Computed values

crystal  symmetry  system  method  density of states within about 0.2 eV of the Fermi level [states/eV per atom]
orthorhombic NbPt2(001) slab  No. 71  16.9 Å film  PBEsol  0.775